Computed values

formula	space group	method	calculated band gap Eg [eV]
ordered AlAs0.5P0.5	P-4m2, #115	HSE06	2.08